First-principles data

At the Kwant, on bands from HSE06 with spin-orbit coupling level, tetragonal CdBe4Te5 (I-4m2, No. 119) shows a peak forward tunnelling current of -2.8 log₁₀ of A/cm², a tunnelling resistance at zero bias of 1 log₁₀ of Ω cm² and a tunnelling current at a reverse bias of 0.3 V of -0.18 log₁₀ of A/cm².